DFT results

gallium mononitride, (Fe_{Ga}–S_{N}) defect complex, charge 0, spin 2, about Cs symmetry, nucleus: Fe with 3 N at 1.97 to 2.05 Å and 1 S at 2.29 Å, part of the defect and with the most spin; r2SCAN on HSE06 geometries (remark: transition-metal guests' couplings missed their lab check; the orbital term is left out, and may be large); isotropic component of the ⁵⁷Fe A tensor: -4.62 MHz; axial component T of the ⁵⁷Fe hyperfine tensor (A∥ = a_iso + 2T): 5.10 MHz